DFT results

According to r²SCANh, SmY$_3$Ti$_4$O$_{14}$ (space group R$\bar{3}$m) has a density of 5.36 g cm⁻³ and an energy relative to competing phases of 10 meV atom⁻¹. At the r²SCAN+rVV10 level, RaPo (space group Fm-3m) shows a ΔH$_f$ of -1.8 eV atom⁻¹.